## CoBaF6 (R-3m, #166), (11-20) face, 3.6 Å thick
r2SCAN+SOC results
surface energy: 0.32 J m-2

## ordered Sc0.5Ga0.125Al0.375N (Cm, #8)
HSE results
computed largest Eg near the Fermi energy: 3.814 eV
computed occupied-unoccupied gap: 3.814 eV

## VMnSb2O8 (Cmmm, #65)
GGA-PBEsol results
lowest zone-centre optic mode frequency (negative when imaginary): 126.0 cm-1

## Ni3CoCa2P4 (P-4m2, #115), Ca_{Co}^{0}, 40-site supercell, all Δμ = 0 relative to the elemental phases
r²SCAN results
energy of formation: 1.31 eV

## Si7Ge3Sn4 (P1, #1), V_{Ge}^{0} (next to 3 Si and 1 Sn), 28 atoms/cell
r²SCAN results
remark: doubtful: the result may have an error that comes from the set-up or the analysis
mean radial shift ⟨Δr⟩ of the defect's first neighbours (negative if inward): -0.520 Å

## Al2AuSc3 (P4/mmm, #123), (110) face, 9.6 Å thick
r²SCAN results
mean distance to the closest neighbouring atom: 2.857 Å
film thickness (nucleus to nucleus): 7.721 Å
minimum atomic pair distance r_min: 2.772 Å

## PuRu2Si2 (I4/mmm), Sc substituting for Pu, 1 in 5
GGA-PBEsol results
density of states within about 0.4 eV of the Fermi energy: 1.506 states/eV per atom
DOS spin polarization near EF: 63.02 %
net spin magnetic moment per cell: 20.13 μ_B
maximum local spin moment: 4.795 μ_B

## Li2TeI6, V_{Te}^{0} in a sheet, 63 atoms/cell
GGA-PBEsol results
thickness t measured between outermost atomic centres: 3.497 Å
mean radial shift ⟨Δr⟩ of the defect's first neighbours (negative if inward): -0.339 Å
maximum atomic displacement in the host lattice: 0.586 Å